## β-Si₃N₄, B_Si–P_Si pair, charge -1, spin 1/2, about C1 symmetry, nucleus: N with 1 B at 1.60 Å, 1 P at 1.67 Å and 1 Si at 1.76 Å, 1.67 Å from the atom with the most spin
HSE06 results
remark: this charge is never the stable one
¹⁴N Fermi contact hyperfine constant: 61.2 MHz
axial part b of the ¹⁴N hyperfine interaction (A∥ = a_iso + 2b): 4.40 MHz
¹⁴N nuclear quadrupole coupling constant: -2.53 MHz
η: 0.67
N↑ − N↓ in the atom's Voronoi cell: 0.099 electrons
s contribution to the site's PAW-sphere spin magnetisation: 0.019 electrons